Computed values

Experiment gives As (R-3m) a work function of 3.75 eV (photoelectric). We ran rSCAN on a two-dimensional crystal of orthorhombic As (4 monolayers) and found that its vacuum work function is 4.32 eV.

When the Ga2S2Te (100) surface (space group I4_1md, no. 109) (10.8 Å thick) is calculated with r²SCAN+rVV10 (remark: doubtful: the cell's symmetry or starting geometry may have kept it from a lower structure), the vacuum work function is 5.65 eV.

When a two-dimensional crystal of tolbachite (Cl2Cu) (space group C2/m, no. 12) (3 monolayers) is calculated with PBE0, the net spin moment is 0.33 μB per atom.

We ran PBE on a film, in (001) orientation, of CoNiPt (film thickness ca. 13 Å, {0001} surface in the underlying hexagonal setting, Au substitution at the outermost Pt positions) and found that its net spin moment is 0.88 μB per atom.

We ran PBE on the NaCl-type SeSn (001) surface (12.1 Å thick) and found that its surface energy is 0.10 J/m².

We ran PBEsol on the half-Heusler DyNiSb (110) surface (4.4 Å thick) and found that its density of states within about 0.2 eV of the Fermi energy is 2.515 states/eV per atom, its spin polarization around the Fermi energy is -82.77 % and its largest single-site spin moment (m_max) is 4.590 μ_B.

We ran PBEsol on the CdHgSTe (11-20) surface (space group R3m, no. 160) (8.7 Å thick) and found that its nearest-neighbor distance averaged over all atoms is 2.555 angstrom, its slab thickness d between the centres of the outermost atoms is 7.478 angstrom and its minimum nearest-neighbour distance is 2.464 angstrom.

When ordered Sn0.5Si0.5 (space group I-4m2, no. 119) is calculated with PBE, the volume is 21.9 A^3/atom.

When the GeMgN2 (11-20) surface (space group R3m, no. 160) (9.6 Å thick) is calculated with PBEsol, the ionization energy is 4.91 eV.

We ran PBE on substitutional N on the C site (N_C) in CMgNi3 (space group R-3m, no. 166) (1 in every 7 substituted) (remark: doubtful) and found that its density of states within about 0.4 eV of the Fermi energy is 0.681 states/eV per atom.

When a neutral vacancy on the Cl sublattice (V_Cl) in BrClTi (space group P4/nmm, no. 129) (24-atom supercell) is calculated with LDA, the average outward displacement of the defect's nearest neighbors is 0.045 angstrom and the maximum host-atom displacement is 0.316 angstrom.

We ran r²SCAN+D3(BJ)-ATM on Br2ClLa (space group Pm, no. 6) and found that its calculated largest Eg near the Fermi energy is 3.692 eV and its calculated E_LUMO − E_HOMO is 3.692 eV.

When MoTaTiW (space group Cmm2, no. 35) is calculated with SevenNet-l3i5 (machine-learned potential), the enthalpy of formation is -0.10 eV atom⁻¹.

We ran HSE06@PBE on a two-dimensional crystal of BiSbSeTe2 (space group R3m, no. 160) (2 monolayers) (remark: doubtful) and found that its ionization energy is 4.93 eV.

When the CoIn2Na3O6 (010) surface (space group C2/m, no. 12) (14.1 Å thick) is calculated with HSE06, the ionization energy is 5.63 eV.

We ran GLLB-SC on a sheet of 2H-MoTe2 (space group P63/mmc) (3 layers) (remark: doubtful) and found that its hole conductivity effective mass (directional harmonic mean) is 0.671 m_e.